potassium metaborate (R-3c, No. 167) / r2SCAN / net spin moment 0.00 μB per atom
Hf6BeN4 (130) surface (Cmcm, No. 63) / the study of adsorption in HSE06+D4 (starting from r2SCAN's structures) / O adsorption energy (HSE06+D4) -3.25 eV